CH2C(CH)CH2* + O* -> CH2C(C)CH2* + OH* on Ru (10-11); harmonic transition-state theory on optB88-vdW//rev-vdW-DF2 (remark: the same calculation in rev-vdW-DF2 missed its lab check on barriers); log10 of the forward rate constant in s⁻¹ (200 °C, per site at unit coverages): 1.4; log10 of the forward rate constant in s⁻¹ (300 °C, per site at unit coverages): 3.4; log10 of the forward rate constant in s⁻¹ (400 °C, per site at unit coverages): 4.9; log10 of the backward rate constant in s⁻¹ (300 °C, per site at unit coverages): 3.9
surface reaction between Al(CH3)3F* and MoO2F* giving Al(CH3)2F* and MoO2(CH3)F* on molybdenum (110); harmonic transition-state theory on r2SCAN+rVV10//rev-vdW-DF2 (remark: the same calculation in rev-vdW-DF2 missed its lab check on barriers; close to its periodic image, so may depend on the cell's size; only an estimate, as no saddle converged); log10 of the forward rate constant in s⁻¹ (200 °C, per site at unit coverages): 10.3; log10 of the forward rate constant in s⁻¹ (300 °C, per site at unit coverages): 10.5; log10 of the forward rate constant in s⁻¹ (400 °C, per site at unit coverages): 10.7
dissociation of adsorbed Ni(PF3)2 into adsorbed Ni(PF3) and PF3 on the Si-terminated NiSi2(111) surface; harmonic transition-state theory on r2SCAN+rVV10//rev-vdW-DF2 (remark: the same calculation in rev-vdW-DF2 missed its lab check on barriers); log10 of the forward rate constant in s⁻¹ (200 °C): 2.7; log10 of the forward rate constant in s⁻¹ (300 °C): 4.4; log10 of the forward rate constant in s⁻¹ (400 °C): 5.6; log10 of the backward rate constant in s⁻¹ (300 °C, per site at unit coverages): 4.2
surface reaction N2H4(ads) → 2 NH2(ads) on Ir(111) with NH preadsorbed at a coverage of 7.8 nm⁻², 1.03 nm² cell; harmonic transition-state theory on RPBE//rev-vdW-DF2 (remark: the layer rearranges into a higher form than its reference, and a lower one may exist; the barrier may be too high, as the path starts above the reactants' lowest state; the reactant is unbound in this method, so this means little); log10 of the forward rate constant in s⁻¹ (200 °C): 4.7; log10 of the forward rate constant in s⁻¹ (300 °C): 6.0; log10 of the forward rate constant in s⁻¹ (400 °C): 6.9